| Compound | Space group | Case | Theory | Remark | Result | experimental value |
|---|---|---|---|---|---|---|
| SrCu2(BO3)2 | I-42m, #121 | - | a study of an altermagnet's splitting in HSE06 (with r²SCAN+U's k-mesh correction) | from a coarse k-mesh | mean AM spin splitting at the HSE06 level 0.047 eV | - |
| Zr2IrPtGeSb | Pmm2 | - | DFT (r2SCAN) | - | total magnetic moment per atom 0.0 μB/atom | - |
| Li6LaAs3 | P31m, #157 | (10-10)-oriented surface | DFT (r2SCAN) | - | γ_surf 0.6 J/m² | - |
| Ba3SnO5 | Pnma, #62 | no spin | DFT (r2SCAN) | - | ΔE_f -2.5 eV atom⁻¹ | - |
| Cu2ZnMn(AsO4)2 | P1, #1 | - | r²SCAN+U | - | total magnetic moment per atom 0.0 μB/atom | - |
| YMn2Si2 | I4/mmm, #139 | (104)-oriented surface | DFT (r2SCAN) | - | γ_surf 1.7 J/m² | - |
| Li3PdTe2 | Immm, #71 | - | DFT (r2SCAN) | - | ΔE_f -0.8 eV atom⁻¹ | - |
| Sc2WN4 | Cmcm, #63 | - | DFT (r2SCAN) | - | volume per atom 12 Å³/atom | - |
| Ti2GeO5 | Pnma, #62 | - | r²SCAN+U | - | volume per atom 12 Å³/atom | - |
| ZnBe2Te3 | Cc, #9 | - | r²SCAN+rVV10 | - | crystal density 5.34 g/cm³; ΔE vs. competing phases 9 meV per atom; cohesion energy 3.30 eV atom⁻¹ | - |
| NiPdCu2 | P4/mmm | - | DFT (r2SCAN) | - | modulus of elasticity in shear 58 GPa; Young's modulus of elasticity 157 GPa | - |
| LiLaRe2O6 | R3, #146 | - | hybrid DFT (HSE06) | - | total magnetic moment per atom 0.0 μB/atom | - |
| TeS7 | P21, #4 | carriers: holes | HSE06 with spin-orbit coupling where it matters, at 300 K | - | valence-band DOS effective mass m_d* from HSE06 2.59 m0 | - |
| La5RuTl2 | Pbam, #55 | (110)-oriented surface | DFT (r2SCAN) | - | γ_surf 0.8 J/m² | - |
| PtAu2ZrO5 | Pm, #6 | - | DFT (r2SCAN) | - | crystal density 10.60 g/cm³; ΔE vs. competing phases 88 meV per atom; cohesion energy 5.00 eV atom⁻¹; total density of states (TDOS) at E_F 0.10 per eV per atom | - |
| BaMgAsF | R-3m, #166 | - | r²SCAN+rVV10 | - | volume per atom 24 Å³/atom | - |
| SrZr2O5 | C2/m | - | DFT (r2SCAN) | - | total magnetic moment per atom 0.0 μB/atom | - |
| ZrMo2O8 | C2/m, #12 | - | r²SCAN+rVV10 | - | computed band gap 3.3 eV | - |
| InWO4 | P-1, #2 | - | a learned potential, on a structure that the potential relaxed and DFT didn't | - | MLIP-relaxed volume (no DFT relaxation) 11.75 Å³/atom; energy of formation ΔE_f from a machine-learned interatomic potential at the geometry optimized with that potential rather than DFT -2.027 eV atom⁻¹; machine-learned force field energy above the hull of competing phases (MLFF-optimised geometry, not optimised by DFT) 29 meV per atom | - |
| Lu2Cr7N9 | R-3, #148 | - | hybrid DFT (HSE06) | - | total magnetic moment per atom 0.0 μB/atom | - |
| CoSnWO6 | P2/c, #13 | - | r²SCAN+U+rVV10 | - | crystal density 7.53 g/cm³; ΔE vs. competing phases 13 meV per atom | - |
| NiCo2SnO6 | P-1, #2 | - | r²SCAN+U+rVV10 | - | volume per atom 10 Å³/atom | - |
| BiTi11N11 | P4/nmm, #129 | - | DFT (r2SCAN) | - | ΔE_f -1.8 eV atom⁻¹ | - |
| Cr2S3 | R-3c | - | r²SCAN+rVV10 | - | maximum on-site magnetic moment 2.77 μ_B; magnetisation μ_0M 0.83 T; FM stabilisation energy against the most favourable competing order 20.8 meV per magnetic atom | Cr2S3 (β, R-3): ordered moment 1.36 μB (for Cr, 4.2 K, Cr II site) |